Computed values

bare WC(0001), ending in W, ordered monolayer of the carboxylic acid C13H26O2 (R-COOH → RCOO* + ½ H2, R = dodecyl), 5.47 molecules per nm², 2 per cell by rev-vdW-DF2 (remark: this kind of calculation missed its lab check; such tilts were far too large; a carboxylate has bent over, and binds through its carbon too) -> mean polar angle of the tail axes w.r.t. the surface normal 28 deg
tantalum carbide (Ta2C) (space group P-3m1), vacancy-mediated hafnium diffusion, on Ta's site, paired with a vacancy of Ta by PBEsol on r2SCAN geometries (remark: the same calculation in r2SCAN missed its lab check) -> activation energy of diffusion at a fixed vacancy concentration 3.21 eV
amorphous In-Ga-Zn oxide (In:Ga:Zn = 1:1:2), O atom (bonded to 1 In, 1 Ga and 1 Zn; to 1 In, 1 Ga and 2 Zn without the defect; 1.81 Å from the defect) at interstitial H (charge -1; as a hydroxyl; nearest metals Zn at 2.5 Å, Zn at 2.5 Å, Zn at 2.7 Å, Ga at 2.8 Å and In at 3.1 Å) by HSE06 on r2SCAN geometries (remark: such values missed their lab check; a learned potential made the glass; it may ionize in a larger cell; metals trap two of the electrons, and in HSE06 such forms are almost never as stable as charge +1; includes a lasting rearrangement of the glass) -> electric quadrupole coupling constant C_Q of the O-17 nucleus 3.93 MHz
unsupported orthorhombic SnO2(001) film (α-PbO2 type, Pbcn, 10 cation layers), indexed on a 4.7 × 5.7 × 5.2 Å cell, bare by r2SCAN+rVV10 (remark: not checked against measurements) -> avg. bond length (cation layer no. 1 from the surface, top/bottom avg.) 2.041 Å, avg. bond length (cation layer no. 2 from the surface, top/bottom avg.) 2.062 Å, avg. bond length (cation layer no. 3 from the surface, top/bottom avg.) 2.062 Å, avg. bond length (cation layer no. 4 from the surface, top/bottom avg.) 2.065 Å, avg. bond length (cation layer no. 5 from the surface, top/bottom avg.) 2.064 Å
fully NH-covered TiN(111), with NH on the N sites that continue the bulk lattice, C atom (in C5H5Mg; bonded to H, 2 C and Mg; one of 5 alike) of the adsorbed product of the step N-H* + MgCp2 → N-Mg(C5H5)* + CpH, coverage 1.08 per nm² by RPBE ΔSCF on r2SCAN+rVV10 geometries (remark: its lab check passed, but had no case like this; an idealized termination; the product may have lower forms; the hole is probably overscreened in this small cell) -> C 1s binding energy (referenced to the Fermi level, calibrated to one measured line) 285.04 eV
hydroxylated α-Al2O3(0001), with 15.3 bridging OH per nm², O atom (in C4H10AlO4; bonded to C and Al; accepting 2 H bonds from O) of the adsorbed product of the step O-AlMe(OiPr)* + O3 → O-AlMe(OCMe2-OOOH)* (earlier: AlMe2(OiPr) monomer binds at O-H and loses Me as CH4), coverage 0.73 per nm² by r2SCAN on r2SCAN+rVV10 geometries (remark: the product may have lower forms) -> net Bader charge of the oxygen atom in the ground state -1.38 e, q_Bader(O) with the core hole (hole charge included) -0.80 e, ΔN_Bader of the adsorbate (core-hole state minus ground state, overestimates charge transfer) 0.12
clean (0001) facet of hexagonal La2O3, band of the symmetric N-C stretch of CH3 bonded to N (one mode per cell) at the reacting site after the step SiMe3(NMe2) → SiMe3* + NMe2*, 1.2 nm² cell by r2SCAN+rVV10 (remark: such values missed their lab check in r2SCAN+rVV10; the product may have lower forms) -> band position (harmonic approximation) 908 1/cm
Cu diffusion along the Σ7 (21-30)[0001] symmetric tilt grain boundary in hcp Ru by DFT (PBEsol) (remark: the same calculation in r2SCAN missed its lab check) -> Q along [0001] (formation + migration) 2.41 eV, Q along [4-510] (formation + migration) 3.59 eV
the reaction CH3Br* → CH3* + Br* on Al-terminated D023-ZrAl3(110) by optB88-vdW//rev-vdW-DF2 (remark: not checked against measurements) -> ΔE of reaction with adsorbates at infinite separation -2.04 eV
amorphous oxide with a metal composition of In:Ga:Zn = 5:1:3, O atom (bonded to 3 In; to 4 In without the defect; 1.54 Å from the defect) at an O vacancy holding two H (charge +2; as one H on metal and a hydroxyl; the missing O was bonded to 2 In and 2 Zn; nearest metals In at 1.9 Å, Zn at 2.1 Å, Zn at 2.2 Å, In at 2.6 Å and Zn at 3.7 Å) by DFT (r2SCAN) (remark: such values missed their lab check; a learned potential made the glass) -> electric quadrupole coupling constant C_Q of the O-17 nucleus -4.02 MHz, η (EFG) 0.60
Sb2Te3, recoiling Te atom, tetradymite structure, bonded to 6 Sb, 140-atom cell at 0 K, at r2SCAN+rVV10's lattice, kicked along [0.07 -1 0.93 0.13], 47° from pointing at a bonded neighbour, on a line that passes 1.9 Å from the Te atom 4.0 Å ahead, one trajectory after a recoil of 13.1 eV by RPBE on r2SCAN geometries (remark: not checked against measurements) -> total formation energy of the relaxed residual defects 4.22 eV
BF3 adsorbed on the Pt (111) facet by rev-vdW-DF2 -> internal F-B bond length of the adsorbate 1.32 Å
MFM capacitor at V = 0 (film: Pca21 Hf0.5Zr0.5O2 (001), both electrodes: Ti (0001)), 8 cation planes thick, ordered alloy, hcp Ti strained to fit the film, abrupt single-domain model, polarization counted from cubic fluorite, polarized from bottom to top, with one O moved from the film's outermost layer into the electrode at the top interface, one per 79 Å², neutral cell, planes counted from the interface that the polarization points away from by r2SCAN+rVV10 (remark: not checked against measurements; the film became distorted at an interface) -> DOS at the Fermi level in cation layer 1 0.12 per eV per cation, DOS at the Fermi level in cation layer 2 0.0083 per eV per cation, DOS at the Fermi level in cation layer 3 0.00096 per eV per cation, DOS at the Fermi level in cation layer 4 0.00018 per eV per cation, DOS at the Fermi level in cation layer 5 0.00071 per eV per cation, DOS at the Fermi level in cation layer 6 0.011 per eV per cation
amorphous InGaZnO4 cooled from the melt at 270 K/ps, Zn atom (neighbours O at 1.93, 1.95, 2.11 and 2.16 Å; nearest metal Ga at 2.98 Å; 3.5 Å from the defect) at an O vacancy (charge +2; the missing O was bonded to 1 In and 2 Ga; nearest metals Ga at 2.0 Å, In at 2.1 Å, In at 2.8 Å, Ga at 3.0 Å and Ga at 3.1 Å) by r2SCAN ΔSCF (remark: not checked against measurements; a learned potential made the glass; without the cell's charged background, about 0.2 eV higher per unit of positive charge) -> Zn 2p BE shift vs. mean Zn BE of the defect-free film 0.95 eV
monoclinic ZrO2 (space group P21/c), complex formed by lanthanum at the zirconium position and an interstitial hydrogen atom, charge 0, atom: O with 1 H at 0.98 Å, 2 Zr at 2.20 Å, 1 La at 2.46 Å and 1 O at 2.55 Å, 1.0 Å from the defect by r2SCAN ΔSCF (remark: such values missed their lab check) -> O 1s BE shift referenced to the same crystallographic site in the pristine host 1.80 eV, O 1s BE shift referenced to the mean over O sites in the pristine host 1.58 eV, initial-state contribution to the O 1s core-level shift relative to the same site in the perfect crystal 1.06 eV, final-state term of the O 1s CLS (referenced to the equivalent site in the defect-free bulk) 0.74 eV
HI adsorbed on Al-terminated Al3Ti(110) precovered with 6.4 I per nm², 1.4 nm² cell by optB88-vdW//rev-vdW-DF2 (remark: the same calculation in rev-vdW-DF2 missed its lab check on clean surfaces; an adsorbed state may be short-lived; the layer has a lower arrangement that the search missed) -> ΔΔE_ads vs. clean surface (positive = weaker binding) 0.00 eV
cation-deficient wurtzite Al0.75Sc0.25N with 2.08% of cation sites vacant to compensate Zr on 6.25% of cation sites, (0001) film at -1% biaxial strain, one quasi-random Al32Sc12Zr3N48 cell, uniform polarization reversal through the layered hexagonal structure by DFT (LDA) (remark: the same calculation in r2SCAN+rVV10 missed its lab check; real films switch at far lower fields) -> Ec,int from the path's maximum slope, forward direction 21.2 MV/cm, Ec (intrinsic, max. path slope, backward) 20.7 MV/cm
N(CH3)3-covered Al/Cu-terminated θ-CuAl2(101) surface, 1.41 nm² cell by rev-vdW-DF2 (remark: not checked against measurements) -> mean adsorption energy per adsorbate at 0.7 per nm² (negative values mean binding) -1.04 eV, mean adsorption energy per adsorbate at 1.4 per nm² (negative values mean binding) -0.95 eV, mean adsorption energy per adsorbate at 2.1 per nm² (negative values mean binding) -0.84 eV, mean adsorption energy per adsorbate at 2.8 per nm² (negative values mean binding) -0.78 eV
N diffusion in bulk Ir by DFT (r2SCAN) (remark: this method missed its lab check) -> activation energy for diffusion (including any defect formation energy) 2.26 eV
gaseous BeCl2, name: beryllium dichloride by binary-encounter-Bethe (BEB) theory on G0W0 levels//ωB97X-D3(BJ) (remark: not checked against measurements) -> total electron ionization cross section at 15 eV 0.885 Å², total electron ionization cross section at 20 eV 3.07 Å², total electron ionization cross section at 30 eV 5.84 Å², total electron ionization cross section at 50 eV 7.94 Å², total electron ionization cross section at 70 eV 8.24 Å², total electron ionization cross section at 100 eV 7.84 Å²
As-vacancy defect near the interface of pseudomorphically strained In0.5Al0.5As on In0.5Ga0.5As(001), 5.1 Å into the In0.5Al0.5As from interface 1, at a site bonded to 2 Al + 2 In by TASK (remark: one site in one model; includes a wider rearrangement of the stack; the same calculation in HSE06 missed its lab check) -> effective Hubbard correlation energy U of the defect at charge -1 0.85 eV
shorted FeCAP made of (001)-oriented Pca21 Hf0.5Zr0.5O2 and (111)-oriented, tantalum-terminated TaN electrodes, 8 cation planes thick, ordered alloy, rock-salt TaN strained to fit the film, abrupt single-domain model, polarization counted from cubic fluorite, with 1/2 O added for each outermost cation at its top interface, polarized toward the top interface by r2SCAN+rVV10 (remark: not checked against measurements; an electrode reconstructed; an electrode reconstructed in the reference capacitor) -> shift in the top-electrode electron injection barrier, referenced to the stoichiometric interface -0.76 eV
gaseous RhCp(vtms), name: (cyclopentadienyl)(vinyltrimethylsilane)rhodium by binary-encounter-Bethe (BEB) theory on G0W0 levels//ωB97X-D3(BJ) (remark: not checked against measurements) -> electron-impact ionization rate constant (Maxwellian EEDF, Te = 2 eV) 2.4e-15 m³/s, electron-impact ionization rate constant (Maxwellian EEDF, Te = 3 eV) 1.4e-14 m³/s, electron-impact ionization rate constant (Maxwellian EEDF, Te = 5 eV) 7e-14 m³/s, electron-impact ionization rate constant (Maxwellian EEDF, Te = 10 eV) 3.1e-13 m³/s
α-cristobalite SiO2(101) surface with 4.9 single silanol groups per nm², band of the bend of OH bonded to Hf and O (the higher in wavenumber of 2 such; one mode per cell) at the reacting site after the step O-HfCl3* + H2O2 → O-HfCl2(OOH)* + HCl (earlier: HfCl4 binds at O-H and loses Cl as HCl), 1.6 nm² cell by DFT (PBEsol) (remark: such values missed their lab check in r2SCAN+rVV10; the product may have lower forms) -> band position (harmonic approximation) 1259 1/cm
bare β-Si3N4(0001), surface Si atom (bonded to 3 N, and to O of the adsorbate; 0.3 Å below the adsorbate-free surface's top heavy atom; Si-N 1.62 to 1.80 Å, Si-adsorbate O 1.71 Å) beside intact adsorbed Mo(CO)6, coverage 0.67 per nm² by r2SCAN ΔSCF on r2SCAN+rVV10 geometries (remark: its lab check passed, but had no case like this; the surface is metastable, as it has a lower form; at best metastable, as a reacted form is lower) -> Si 2p3/2 binding energy (referenced to the vacuum level of the adsorbate-free surface, calibrated to one measured line) 106.76 eV, XPS chemical shift of Si 2p3/2 from the substrate component -0.05 eV, Si 2p3/2 XPS shift due to initial-state effects, measured from the substrate's own peak -0.13 eV, relaxation contribution to the Si 2p3/2 chemical shift with respect to the substrate peak 0.08 eV
F-43m phase of GaP with Cd-for-Ga substitution at 6.25% of the Ga positions (doping level 1.5×10²¹ cm⁻³), periodic array of neutral dopants, at the undoped r2SCAN lattice, no spin-orbit coupling by LAK on r2SCAN geometries (remark: the same calculation in HSE06 missed its lab check) -> calculated change in Eg on adding as many holes to the undoped host in jellium 0.042 eV, hole optical effective mass (undoped host, same hole concentration, jellium background) 0.514 m_e, unscreened plasma energy of the undoped host at the same hole concentration with a jellium background 2.03 eV
GaN(10-10) with 1 ML NH2 atop surface Ga and 1 ML H atop surface N (one per site), band of the N-H stretch of weakly hydrogen-bonded NH bonded to three Ga (one mode per cell) at the reacting site before the step N-H* + HfCl4 → N-HfCl3* + HCl, 1.0 nm² cell by r2SCAN+rVV10 -> band position (harmonic approximation) 3332 1/cm, harmonic frequency with H replaced by D 2434 1/cm
β-ZrF4(100) with one additional formula unit of ZrF4, ligand transfer F* + SOCl2 → Cl* + SOFCl, which hands Cl to the added Zr atom (originally bonded to 6 F), 1.54 nm² cell by RPBE//r2SCAN+rVV10 (remark: not checked against measurements) -> initial-state adsorption energy E_ads (negative values indicate binding) 0.51 eV, ΔEr from isolated reactants to desorbed products 0.39 eV, reaction energy with products still adsorbed, relative to the separated reactants 0.69 eV, desorption energy (E_des) of the gas-phase product -0.30 eV
hafnium zirconium oxide (HfZrO4) (space group Pc), complex formed by fluorine at the oxygen position and scandium at the hafnium position, an ordered alloy, in its lowest form at each charge by HSEsol (remark: the supercell may bias an open shell's anisotropy; not checked against measurements) -> algebraically smallest eigenvalue of Pij, the elastic dipole tensor, in the -1 charge state with EF at the valence-band edge (positive if the crystal expands) -0.4 eV, second-largest principal value of the elastic dipole tensor Pij at q = -1 with the Fermi level at the valence band edge (positive sign for expansion) 6.9 eV, largest principal value of the elastic dipole tensor in charge state -1 with the Fermi level at the VBM (positive for lattice expansion) 7.3 eV
reaction NiCp2(g) + 3 Al(N(CH3)2)3(g) → NiAl3(s) + 9 CH3NCH2(g) + 5 C2H2(g) + 9/2 H2(g) by ωB97M(2) with measured sublimation enthalpies and rev-vdW-DF2's formation energy of the solid (remark: the same calculation in ωB97M-V missed its lab check) -> ΔHr at 298 K 20.51 eV
TaN(100) (cubic, clean, distorted), C atom (bonded to O and 2 C, and to Ta of the surface) of intact adsorbed acetone, coverage 0.65 per nm² by RPBE ΔSCF on r2SCAN+rVV10 geometries (remark: not checked against measurements; the thin slab distorts; the surface is metastable, as it has a lower form; the slab is probably too thin, so it may be 0.4 eV off) -> core-level C 1s binding-energy shift (relative to C bonded to O and 2 C in gaseous acetone, after adding the adsorbate-free surface's work function) -5.31 eV
rhombohedral perovskite LaAlO3, complex formed by an interstitial hydrogen atom and an interstitial hydrogen atom, charge 0 by DFT (r2SCAN) (remark: such values missed their lab check) -> initial-state O 1s BE shift vs. the perfect crystal (avg. of 2 atoms, 2.0 Å from defect center) 0.07 eV, initial-state O 1s BE shift vs. the perfect crystal (avg. of 2 atoms, 2.1 Å from defect center) -0.17 eV, initial-state O 1s BE shift vs. the perfect crystal (avg. of 2 atoms, 3.1 Å from defect center) 0.02 eV, initial-state O 1s BE shift vs. the perfect crystal (avg. of 2 atoms, 3.3 Å from defect center) 0.02 eV, initial-state O 1s BE shift vs. the perfect crystal (avg. of 4 atoms, 4.2 Å from defect center) 0.14 eV